Calculated properties

Formula	Symmetry	Theory	Result
BaMg₂Al₂N₄	Cm	r2SCAN	electron effective mass for density of states calculations 1.1 mₑ; effective density of states in the conduction band at 300 K 2.8e+19 per cm³; E_CB2 − E_CB1 0.30 eV; effective mass of a hole (m*h) 1.5 mₑ; effective hole mass for density of states calculations 2.4 mₑ; NV (300 K) 9e+19 per cm³
MnIn₂TiO₆	R3	r²SCAN+U	electron effective mass for density of states calculations 0.24 mₑ; effective density of states in the conduction band at 300 K 2.9e+18 per cm³; ΔE to next CB (same spin) 0.58 eV; ΔE from CBM to opposite-spin CBM 0.14 eV; effective mass of a hole (m*h) 2.0 mₑ; effective hole mass for density of states calculations 1.9 mₑ